## the gas-phase reaction [Cd(OMe)2]2 → 2 Cd(OMe)2
a collision-limit estimate on PBE0-D3(BJ) results
remark: not checked against measurements
upper limit of log10 k∞ (k∞ in s⁻¹) at 200 °C: 2.5
upper limit of log10 k∞ (k∞ in s⁻¹) at 300 °C: 5.3
upper limit of log10 k∞ (k∞ in s⁻¹) at 400 °C: 7.2

## gas-phase reaction [In(OSiMe3)3]2 → 2 In(OSiMe3)3
a collision-limit estimate on ωB97M-V//PBE0-D3(BJ) results
remark: not checked against measurements
upper limit of log10 k∞ (k∞ in s⁻¹) at 200 °C: -7.1
upper limit of log10 k∞ (k∞ in s⁻¹) at 300 °C: -1.9
upper limit of log10 k∞ (k∞ in s⁻¹) at 400 °C: 1.7

## gas-phase reaction InH2(SiH3) → InH2 + SiH3
a collision-limit estimate on r2SCAN-D4//PBE0-D3(BJ) results
remark: not checked against measurements
upper limit of log10 k∞ (k∞ in s⁻¹) at 200 °C: -10.4
upper limit of log10 k∞ (k∞ in s⁻¹) at 300 °C: -5.8
upper limit of log10 k∞ (k∞ in s⁻¹) at 400 °C: -2.5

## gas-phase reaction SnMe3(tBu) → SnMe3 + tBu
a collision-limit estimate on CCSD(T)//PBE0-D3(BJ) results
remark: not checked against measurements
upper limit of log10 k∞ (k∞ in s⁻¹) at 200 °C: -8.7
upper limit of log10 k∞ (k∞ in s⁻¹) at 300 °C: -3.6
upper limit of log10 k∞ (k∞ in s⁻¹) at 400 °C: -0.1

## the gas-phase reaction Ti(OMe)3(OiPr) → Ti(OMe)2(OiPr) + OMe
a collision-limit estimate on ωB97M(2)//PBE0-D3(BJ) results
remark: not checked against measurements
upper limit of log10 k∞ (k∞ in s⁻¹) at 200 °C: -23.2
upper limit of log10 k∞ (k∞ in s⁻¹) at 300 °C: -15.6
upper limit of log10 k∞ (k∞ in s⁻¹) at 400 °C: -10.3

## gas-phase reaction LiEt → Li + Et
a collision-limit estimate on ωB97M-V//PBE0-D3(BJ) results
remark: not checked against measurements
upper limit of log10 k∞ (k∞ in s⁻¹) at 200 °C: -2.8
upper limit of log10 k∞ (k∞ in s⁻¹) at 300 °C: 0.6
upper limit of log10 k∞ (k∞ in s⁻¹) at 400 °C: 2.9

## gas-phase reaction [Al(NEtMe)3]2 → 2 Al(NEtMe)3
a collision-limit estimate on r2SCAN-D4//PBE0-D3(BJ) results
remark: not checked against measurements
upper limit of log10 k∞ (k∞ in s⁻¹) at 200 °C: 0.3
upper limit of log10 k∞ (k∞ in s⁻¹) at 300 °C: 4.0
upper limit of log10 k∞ (k∞ in s⁻¹) at 400 °C: 6.7

## gas-phase reaction InCl(NMe2)2 → In(NMe2)2 + Cl
a collision-limit estimate on r2SCAN-D4//PBE0-D3(BJ) results
remark: not checked against measurements; a structure keeps a stray imaginary mode
upper limit of log10 k∞ (k∞ in s⁻¹) at 200 °C: -23.6
upper limit of log10 k∞ (k∞ in s⁻¹) at 300 °C: -16.5
upper limit of log10 k∞ (k∞ in s⁻¹) at 400 °C: -11.5

## the gas-phase reaction Lu(OiPr)3 → Lu(OiPr)2 + OiPr
a collision-limit estimate on ωB97M-V//PBE0-D3(BJ) results
remark: not checked against measurements
upper limit of log10 k∞ (k∞ in s⁻¹) at 200 °C: -31.6
upper limit of log10 k∞ (k∞ in s⁻¹) at 300 °C: -22.8
upper limit of log10 k∞ (k∞ in s⁻¹) at 400 °C: -16.7

## gas-phase reaction InEt2 → InEt + Et
a collision-limit estimate on ωB97M(2)//PBE0-D3(BJ) results
remark: not checked against measurements
upper limit of log10 k∞ (k∞ in s⁻¹) at 200 °C: 8.1
upper limit of log10 k∞ (k∞ in s⁻¹) at 300 °C: 10.0
upper limit of log10 k∞ (k∞ in s⁻¹) at 400 °C: 11.3

## the gas-phase reaction Ge(NiPr2)4 → Ge(NiPr2)3 + NiPr2
a collision-limit estimate on PBE0-D3(BJ) results
remark: not checked against measurements
upper limit of log10 k∞ (k∞ in s⁻¹) at 200 °C: -0.9
upper limit of log10 k∞ (k∞ in s⁻¹) at 300 °C: 3.0
upper limit of log10 k∞ (k∞ in s⁻¹) at 400 °C: 5.7

## the gas-phase reaction Ru(CO)4(PMe3) → Ru(CO)4 + PMe3
a collision-limit estimate on ωB97M(2)//PBE0-D3(BJ) results
remark: not checked against measurements
upper limit of log10 k∞ (k∞ in s⁻¹) at 200 °C: -2.5
upper limit of log10 k∞ (k∞ in s⁻¹) at 300 °C: 1.3
upper limit of log10 k∞ (k∞ in s⁻¹) at 400 °C: 4.0

## gas-phase reaction Fe(CO)4(py) → Fe(CO)4 + pyridine, py: pyridine
a collision-limit estimate on CCSD(T)//PBE0-D3(BJ) results
remark: not checked against measurements; a ground state's spin is unsure; a large T1 diagnostic
upper limit of log10 k∞ (k∞ in s⁻¹) at 200 °C: 3.0
upper limit of log10 k∞ (k∞ in s⁻¹) at 300 °C: 5.9
upper limit of log10 k∞ (k∞ in s⁻¹) at 400 °C: 8.0

## gas-phase reaction Pd(CO)4 → Pd(CO)3 + CO
a collision-limit estimate on PBE0-D3(BJ) results
remark: not checked against measurements
upper limit of log10 k∞ (k∞ in s⁻¹) at 200 °C: 12.7

## gas-phase reaction GeHMe3 → GeMe3 + H
a collision-limit estimate on r2SCAN-D4//PBE0-D3(BJ) results
remark: not checked against measurements
upper limit of log10 k∞ (k∞ in s⁻¹) at 200 °C: -21.3
upper limit of log10 k∞ (k∞ in s⁻¹) at 300 °C: -14.6
upper limit of log10 k∞ (k∞ in s⁻¹) at 400 °C: -10.0

## the gas-phase reaction WCl5(thf) → WCl5 + THF, thf: tetrahydrofuran
a collision-limit estimate on CCSD(T)//PBE0-D3(BJ) results
remark: not checked against measurements; spin-orbit coupling is treated only roughly
upper limit of log10 k∞ (k∞ in s⁻¹) at 200 °C: 7.9
upper limit of log10 k∞ (k∞ in s⁻¹) at 300 °C: 9.7
upper limit of log10 k∞ (k∞ in s⁻¹) at 400 °C: 11.0

## gas-phase reaction Zn(GeH3)Cl → ZnCl + GeH3
a collision-limit estimate on ωB97M(2)//PBE0-D3(BJ) results
remark: not checked against measurements
upper limit of log10 k∞ (k∞ in s⁻¹) at 200 °C: -14.6
upper limit of log10 k∞ (k∞ in s⁻¹) at 300 °C: -9.0
upper limit of log10 k∞ (k∞ in s⁻¹) at 400 °C: -5.0

## gas-phase reaction SnH2Cl2 → SnH2Cl + Cl
a collision-limit estimate on CCSD(T)//PBE0-D3(BJ) results
remark: not checked against measurements
upper limit of log10 k∞ (k∞ in s⁻¹) at 200 °C: -24.5
upper limit of log10 k∞ (k∞ in s⁻¹) at 300 °C: -17.3
upper limit of log10 k∞ (k∞ in s⁻¹) at 400 °C: -12.2

## gas-phase reaction WCl4(OH)2 → WCl4(OH) + OH
a collision-limit estimate on CCSD(T)//PBE0-D3(BJ) results
remark: not checked against measurements
upper limit of log10 k∞ (k∞ in s⁻¹) at 200 °C: -13.1
upper limit of log10 k∞ (k∞ in s⁻¹) at 300 °C: -7.6
upper limit of log10 k∞ (k∞ in s⁻¹) at 400 °C: -3.7

## gas-phase reaction SbH2(NEt2) → SbH2 + NEt2
a collision-limit estimate on ωB97M-V//PBE0-D3(BJ) results
remark: not checked against measurements
upper limit of log10 k∞ (k∞ in s⁻¹) at 200 °C: -2.7
upper limit of log10 k∞ (k∞ in s⁻¹) at 300 °C: 1.0
upper limit of log10 k∞ (k∞ in s⁻¹) at 400 °C: 3.5

## gas-phase reaction BCl2(NHEt) → BCl2 + NHEt
a collision-limit estimate on ωB97M-V//PBE0-D3(BJ) results
remark: not checked against measurements
upper limit of log10 k∞ (k∞ in s⁻¹) at 200 °C: -41.7
upper limit of log10 k∞ (k∞ in s⁻¹) at 300 °C: -31.0
upper limit of log10 k∞ (k∞ in s⁻¹) at 400 °C: -23.5

## gas-phase reaction Ti(C5Me5)F3 → Ti(C5Me5)F2 + F
a collision-limit estimate on CCSD(T)//PBE0-D3(BJ) results
remark: not checked against measurements
upper limit of log10 k∞ (k∞ in s⁻¹) at 200 °C: -42.1
upper limit of log10 k∞ (k∞ in s⁻¹) at 300 °C: -31.7
upper limit of log10 k∞ (k∞ in s⁻¹) at 400 °C: -24.4

## gas-phase reaction SiHF3 → SiHF2 + F
a collision-limit estimate on ωB97M-V//PBE0-D3(BJ) results
remark: not checked against measurements
upper limit of log10 k∞ (k∞ in s⁻¹) at 200 °C: -57.0
upper limit of log10 k∞ (k∞ in s⁻¹) at 300 °C: -43.9
upper limit of log10 k∞ (k∞ in s⁻¹) at 400 °C: -34.8

## the gas-phase reaction Mo(iPrCp)2H2 → Mo(iPrCp)H2 + iPrCp
a collision-limit estimate on CCSD(T)//PBE0-D3(BJ) results
remark: not checked against measurements; a ground state's spin is unsure
upper limit of log10 k∞ (k∞ in s⁻¹) at 200 °C: -34.2
upper limit of log10 k∞ (k∞ in s⁻¹) at 300 °C: -24.0
upper limit of log10 k∞ (k∞ in s⁻¹) at 400 °C: -16.9